{"formula": "PtNO2F6", "sg": "Cmmm, No. 65", "case": "under 6 GPa", "xc": "r²SCAN+D3(BJ)", "atomic volume [Å³ per atom]": 11.0}